Simulation summary

* KLaTi2O6 [C2/m], +1% uniaxial strain along [010]: hybrid DFT (HSE06) calculated band-gap energy 5.16 eV
* monoclinic Ag1 Sc1 Se2 [P2/m]: hybrid DFT (HSE06) calculated smallest valence-to-conduction band gap at the same k-point 2.121 eV
* rhombohedral Hg1 In4 P4 Se1 [R3m]: hybrid DFT (HSE06) m_e* 0.07 m_e
* YMo5 [P4/mmm], on the lattice of ScMo5: hybrid DFT (HSE06) density of states within about 0.2 eV of the Fermi energy 0.562 states/eV per atom
* YTaN2O [Pmc21]: PET-OMat-S (machine-learned potential) (remark: without LO-TO splitting) highest-frequency Γ mode without LO–TO splitting 910 1/cm
* monoclinic Ba2 Mg2 Se1 Te3 [Pm]: DFT (PBEsol) hole effective mass (harmonic mean over directions) 0.283 m_e, G_H 20.23 GPa, modulus of elasticity (Hill average) 52.03 GPa, max. Γ phonon freq. (computed cell) 233.7 1/cm, mixing enthalpy with respect to R3m BaMgTe2 and R3m BaMgSe2 7.289 meV atom⁻¹, Poisson's ratio (Hill) 0.286
* orthorhombic As1 La1 N1 Ni2 [Cmcm]: DFT (r2SCAN) average volume per atom 14.6 Å³ per atom
* tetragonal Ag1 Cd2 Ga1 S4 [I-42m]: DFT (r2SCAN) m_e* 0.16 m_e
* CsYMgSe3 [Cmcm]: optB88-vdW hole effective mass (harmonic mean over directions) 0.755 m_e
* MgGaAlSe2STe [P1]: hybrid DFT (HSE06) average volume per atom 26.5 Å³ per atom
* monoclinic Ba3 Mg2 S6 Sr1 [Cm]: PET-OMat-S (machine-learned potential) lowest q = 0 optical phonon frequency ν_opt (minus sign if imaginary) 55.62 1/cm
* orthorhombic Ca2 S1 Se2 Sn1 [Imm2], +1.5% (001) biaxial strain: DFT (PBEsol) E_strained − E_unstrained 3.651 meV atom⁻¹, ⟨σ_∥⟩ (tension positive) 1.526 GPa
* rhombohedral C1 Hf1 O1 Zr1 [R3m]: hybrid DFT (HSE06) average volume per atom 12.5 Å³ per atom
* BaGeF [R-3m]: SevenNet-0 (machine-learned potential) (remark: without LO-TO splitting) highest-frequency Γ mode without LO–TO splitting 221 1/cm
* Ti5Mo3 [P4/mmm]: r²SCAN+SOC density of states within about 0.2 eV of the Fermi energy 1.498 states/eV per atom
* tetragonal ordered Hf0.5Zr0.5Zn [P4mm]: DFT (PBEsol) average volume per atom 17.8 Å³ per atom